Nd2Ta2O7Cl2 in C2/m was studied in DFT-r2SCAN (remark: no self-trapped carrier was found), where its electron self-trapping energy equals 0.00 eV. KNO2 in Imm2 was studied in DFT-r2SCAN, where its self-trapping energy EST of a hole equals 1.43 eV and its single-particle level of the hole polaron measured from the VBM equals 3.05 eV. SrIrBe2 in R-3m was studied in DFT-r2SCAN, where its volume per atom equals 17.8 Å^3/atom. ZnIr2S4 in Fd-3m was studied in DFT-r2SCAN, where its volume per atom equals 17.8 Å^3/atom. Ba5Ta2O10 in Cm was studied in DFT-r2SCAN, where its total magnetic moment per atom equals 0.00 μB/atom. Within DFT-HSE06, cristobalite-type BAsO4 in I-4 is found to have a calculated direct band gap of 7.30 eV. CaPd3 in P63/mmc was studied in DFT-r2SCAN, where its total magnetic moment per atom equals 0.00 μB/atom. PbSi2O5 in Pmn21 was studied in DFT-r2SCAN, where its total magnetic moment per atom equals 0.00 μB/atom. Within our DFT code (PBEsol), MgO: MgO with 4 H added and 1 Mg removed, in charge state +2, structure f73ce2 is found to have an energy relative to the starting structure of -1.98 eV. Si: the Si(001) surface with 1 N, 1 O and 1 Si added, structure 10b2c8 was studied in DFT-r2SCAN, where its energy relative to the starting structure equals 0.13 eV. CaMo2P2 in I4/mmm was studied in DFT-PBE, where its volume per atom equals 17.5 Å^3/atom. ThNH in P42/mmc was studied in r²SCAN+rVV10, where its volume per atom equals 14.6 Å^3/atom. Sb impurity in Cu at 200 °C was studied in DFT-PBEsol, where its relaxation volume of the solute equals 10.9 Å^3 and its jump-rate prefactor equals 3.22 THz. Y2WO6 in P-421m (element: O, temperature: 1200, vacancies: 2) was studied in PET-MAD corrected by r²SCAN, by classical dynamics (remark: an upper limit), where its log₁₀ of the oxygen self-diffusion coefficient (or its upper limit) from molecular dynamics with a DFT-corrected interatomic potential at 1200 K with 2% of O sites vacant equals -6.64 cm²/s and its log₁₀ σ_O (ionic, 1200 K, 2% of O sites vacant, value or upper limit) equals -1.84 log₁₀ of S/cm. Within r²SCAN+rVV10, SrAlH4I in P4/n is found to have a ΔEf of -0.59 eV atom⁻¹. LiAgO2 in I4122 was studied in r²SCAN+rVV10, where its total magnetic moment per atom equals 0.00 μB/atom. The (11-21) surface of LaRhPb in P-62m was studied in PET-MAD, where its E_ads(N2, molecular) (MLIP energies and geometries) equals -0.51 eV. Within r²SCAN+rVV10, Ca3PN (001) in Pnma is found to have a surface formation energy of 1.03 J/m2. The (0001) surface of Lu2O2S in P63/mmc was studied in DFT-r2SCAN, where its surface formation energy equals 1.08 J/m2. When NbTe2 (C2/m) is measured, the density is 7.6 g/cm³. distorted 1T-NbTe2 was studied in r²SCAN+D4, where its ρ equals 7.15 g/cm^3, its E_compound − E_competing phases equals -51 meV atom⁻¹ and its D(EF) equals 0.37 per eV per atom. Within optB86b-vdW, Tl3GaS3 in P-1 is found to have a ΔEf of -0.52 eV atom⁻¹. Within DFT-r2SCAN, Ba2PtTiO6 in Fm-3m is found to have a ρ of 7.91 g/cm^3, an E_compound − E_competing phases of 19 meV atom⁻¹ and an atomization energy per atom of 5.71 eV atom⁻¹. TiV2Ru5Ge2 in P4/mbm was studied in DFT-r2SCAN, where its ΔEf equals -0.12 eV atom⁻¹. Ra2FeNbO6 in Fm-3m was studied in DFT-r2SCAN, where its total magnetic moment per atom equals 0.00 μB/atom. SrCaTi2O6 in Pmn21 was studied in DFT-r2SCAN, where its ρ equals 4.58 g/cm^3, its E_compound − E_competing phases equals 14 meV atom⁻¹ and its atomization energy per atom equals 6.47 eV atom⁻¹. NaF in P63/mmc was studied in DFT-r2SCAN, where its average sound velocity vm equals 3.74 km/s, its fastest elastic wave speed in any crystal direction equals 6.64 km/s, its minimum sound velocity over all directions equals 3.20 km/s, its characteristic acoustic impedance of the polycrystalline material equals 16.7 MRayl and its Cahill minimum thermal conductivity κ_min at 300 K equals 1.13 W/mK. Within VASP (PBE), a cubic (3C) C drift region of thickness 6 µm and dopant density 4 × 10^15 cm^-3 (remark: an upper limit) is found to have a log10(J_tunnel) at VBR of -20 A/cm². Within DFT-r2SCAN, Ba2Ni2Br in P-6m2 (remark: the magnetic order is undecided) is found to have a largest atomic magnetic moment of 0.40 μ_B, a volume magnetization μ0M of 0.04 T, a magnitude of the spin polarisation of the Fermi-level density of states of 21 % and a FM stabilisation energy against the most favourable competing order of 0.0 meV per magnetic atom. Within DFT-r2SCAN, Ba2Rh3Ga in R-3m is found to have a ρ of 8.81 g/cm^3, an E_compound − E_competing phases of 57 meV atom⁻¹, an atomization energy per atom of 4.25 eV atom⁻¹ and a D(EF) of 0.35 per eV per atom. Within r²SCAN+rVV10, ThNi2Ge2 in I4/mmm is found to have a ρ of 9.90 g/cm^3, an E_compound − E_competing phases of 23 meV atom⁻¹, an atomization energy per atom of 5.61 eV atom⁻¹ and a D(EF) of 0.49 per eV per atom. Within r²SCAN+rVV10, LiAs4O6I (0001) in P6/mmm is found to have a surface formation energy of 0.12 J/m2. Mo2ReSi6 in I4/mmm was studied in DFT-r2SCAN, where its ρ equals 7.62 g/cm^3, its E_compound − E_competing phases equals 58 meV atom⁻¹, its atomization energy per atom equals 5.59 eV atom⁻¹ and its D(EF) equals 0.25 per eV per atom.